Computed values

Within HSE06, As1 Bi1 Se3 (R3m) is found to have a calculated E_g (direct) of 0.77 eV.

Cl6 I1 P1 (P-421m) was studied in HSE06, where its calculated E_g (direct) equals 3.34 eV.

M′-type NdTaO4 was studied in HSE06 (remark: 4f levels left out), where its calculated E_g (direct) equals 5.96 eV.

Within r²SCAN+rVV10, Cs2 O3 Te1 (P-3) is found to have a calculated E_g (direct) of 3.97 eV.

Ga1 H2 N1 (P-3m1) was studied in HSE06, where its calculated E_g (direct) equals 4.56 eV.

Within HSE06, Ge1 H3 K1 (R3m) is found to have a calculated E_g (direct) of 3.85 eV.

Cl1 Lu1 O1 (R-3m) was studied in HSE06, where its calculated E_g (direct) equals 6.37 eV.

Within HSE06, Cd1 O6 Pb2 W1 (R3) is found to have a calculated E_g (direct) of 3.78 eV, a ρ of 9.36 g cm⁻³ and an energy above the lowest-energy combination of other phases of 31 meV atom⁻¹.